Q: What does DFT (PBEsol) give for the (10-10) surface plane of Ru₄Rh (P-3m1) (9.3 Å thick)?
A: The density of states N(E) averaged over approximately EF ± 0.2 eV is 1.320 states/eV per atom.

Task: estimate the HSE06 hybrid DFT result for Y₆C₂N (C2/m).
Answer: density of states N(E) averaged over approximately EF ± 0.2 eV 0.405 states/eV per atom

Q: What does r2SCAN meta-GGA give for a (101)-cut slab of Mg₃RhAg₂ (≈9-Å-thick layer, indices in the ordered crystal's lattice basis) (remark: doubtful)?
A: The density of states N(E) averaged over approximately EF ± 0.2 eV is 0.344 states/eV per atom.

Task: estimate the rev-vdW-DF2 result for a (100)-cut slab of NiAu₅ (approximately 13 Å in thickness, {100}-oriented with respect to the parent tetragonal axes).
Answer: density of states N(E) averaged over approximately EF ± 0.2 eV 0.541 states/eV per atom

Q: What does DFT (PBEsol) give for CeSi2 (I41/amd)?
A: The density of states N(E) averaged over approximately EF ± 0.2 eV is 1.588 states/eV per atom.

Q: What does SCAN+rVV10 give for the (1 1 0) surface plane of Mg₄La₂PtAg (Amm2) (7.8 Å thick)?
A: The density of states N(E) averaged over approximately EF ± 0.2 eV is 0.716 states/eV per atom.

Task: estimate the optB88-vdW result for the (11-20) surface plane of In₅Te₂Se₂S (R3m) (8.3 Å thick).
Answer: density of states N(E) averaged over approximately EF ± 0.2 eV 0.263 states/eV per atom

Q: What does r2SCAN meta-GGA give for the (101) surface of Au2SiTe4 (I-42m) (5.2 Å film)?
A: The density of states N(E) averaged over approximately EF ± 0.2 eV is 0.758 states/eV per atom.

Task: estimate the DFT-LDA result for the (11-20) surface plane of VPdS₂ (P-6m2) (4.6 Å thick).
Answer: density of states N(E) averaged over approximately EF ± 0.2 eV 0.908 states/eV per atom

Task: estimate the r2SCAN meta-GGA result for HfTa₃C₂As₂ (P3m1).
Answer: density of states N(E) averaged over approximately EF ± 0.2 eV 0.243 states/eV per atom

Q: What does DFT-LDA give for the (1 1 0) surface plane of Y₅IrZn₄ (P4/mmm) (4.9 Å thick)?
A: The density of states N(E) averaged over approximately EF ± 0.2 eV is 1.030 states/eV per atom.

Q: What does DFT (PBEsol) give for the (110) surface of IrPt8 (I4/mmm) (11.7 Å film)?
A: The density of states N(E) averaged over approximately EF ± 0.2 eV is 1.790 states/eV per atom.

Q: What does r2SCAN meta-GGA give for a (001)-cut slab of Fe₄Zn₃ (approximately 10 Å thick, {100} in cubic notation)?
A: The density of states N(E) averaged over approximately EF ± 0.2 eV is 0.707 states/eV per atom, the spin polarization around the Fermi energy is -46.80 % and the maximum local spin moment is 2.745 Bohr magnetons.

Task: estimate the r2SCAN meta-GGA result for the (010) surface of Ta2Se3 (P21/m) (8.4 Å film).
Answer: density of states N(E) averaged over approximately EF ± 0.2 eV 0.446 states/eV per atom

Q: What does HSEsol give for a (11-20)-cut slab of YbZnSn (around 9 angstroms thick, outermost tin swapped out for lead)?
A: The density of states N(E) averaged over approximately EF ± 0.2 eV is 0.241 states/eV per atom.

Task: estimate the r²SCAN+SOC result for the (11-20) surface plane of HfZrC (P3m1) (4.9 Å thick).
Answer: density of states N(E) averaged over approximately EF ± 0.2 eV 0.933 states/eV per atom

Q: What does DFT-LDA give for the (0 0 1) surface plane of Rh₄InSe₈ (F-43m) (5.3 Å thick)?
A: The density of states N(E) averaged over approximately EF ± 0.2 eV is 0.661 states/eV per atom.

Q: What does DFT (PBEsol) give for the (11-20) surface plane of CoAg (P3m1) (4.0 Å thick)?
A: The density of states N(E) averaged over approximately EF ± 0.2 eV is 0.814 states/eV per atom and the maximum local spin moment is 1.936 Bohr magnetons.

Q: What does DFT (PBEsol) give for the (100) surface of BaCu2Si (Pmmn) (4.2 Å film)?
A: The density of states N(E) averaged over approximately EF ± 0.2 eV is 0.696 states/eV per atom.

Q: What does DFT (PBEsol) give for a (100) film of Mg2ScSn3 (about 9 Å thick ({110} on the underlying tetragonal axes), with In for the outermost Mg)?
A: The density of states N(E) averaged over approximately EF ± 0.2 eV is 0.532 states/eV per atom.

Q: What does r2SCAN meta-GGA give for the (0 1 0) surface plane of LaYIrGa (Amm2) (6.2 Å thick)?
A: The density of states N(E) averaged over approximately EF ± 0.2 eV is 0.848 states/eV per atom.

Q: What does r2SCAN meta-GGA give for the (11-20) surface of Hf4InC2As (P-6m2) (6.7 Å film)?
A: The density of states N(E) averaged over approximately EF ± 0.2 eV is 0.534 states/eV per atom.

Task: estimate the N12 result for the (10-10) surface of La3FeGa3Ge2 (P-62m) (18.5 Å film).
Answer: density of states N(E) averaged over approximately EF ± 0.2 eV 0.498 states/eV per atom

Task: estimate the r2SCAN meta-GGA result for Rb₂TcCl₂I₄ (C2/m).
Answer: density of states N(E) averaged over approximately EF ± 0.2 eV 1.369 states/eV per atom

Q: What does DFT (PBEsol) give for the (001) surface of Hf2Ta2C3 (C2/m) (15.9 Å film)?
A: The density of states N(E) averaged over approximately EF ± 0.2 eV is 0.424 states/eV per atom.

Task: estimate the r2SCAN meta-GGA result for Ru₃RhCo₃ (R3m).
Answer: density of states N(E) averaged over approximately EF ± 0.2 eV 1.006 states/eV per atom, spin polarization around the Fermi energy -11.91 % and maximum local spin moment 2.052 Bohr magnetons

Q: What does DFT (PBEsol) give for the (0 1 0) surface plane of FePdSb₄ (P2₁/c) (6.4 Å thick) (remark: doubtful: the cells may differ in a second way, such as a distortion that only some of them made, so their differences needn't come from the stated change)?
A: The density of states N(E) averaged over approximately EF ± 0.2 eV is 0.631 states/eV per atom.

Task: estimate the DFT-LDA result for the (100) surface of MgNiP (P4/nmm) (5.6 Å film).
Answer: density of states N(E) averaged over approximately EF ± 0.2 eV 0.631 states/eV per atom

Task: estimate the r2SCAN meta-GGA result for MoPt₅ (P-62m).
Answer: density of states N(E) averaged over approximately EF ± 0.2 eV 1.136 states/eV per atom

Q: What does HSE06 hybrid DFT give for Ca2BiAs (P4/mmm) (remark: doubtful)?
A: The density of states N(E) averaged over approximately EF ± 0.2 eV is 0.324 states/eV per atom and the average Fermi velocity is 10.29 10⁵ m/s.

Task: estimate the PBEsol+D3(BJ) result for the (0 0 1) surface plane of Ca₆Mg₅Al (Immm) (8.2 Å thick).
Answer: density of states N(E) averaged over approximately EF ± 0.2 eV 0.901 states/eV per atom

Task: estimate the DFT (PBEsol) result for HfPd₂Cu (Pmmn).
Answer: density of states N(E) averaged over approximately EF ± 0.2 eV 0.401 states/eV per atom, modulus of rigidity (Hill average) 65.26 GPa, VRH Young's modulus 175.2 GPa, VRH Poisson's ratio 0.342, vL (polycrystal) 4.650 km s⁻¹ and polycrystalline transverse sound velocity 2.278 km s⁻¹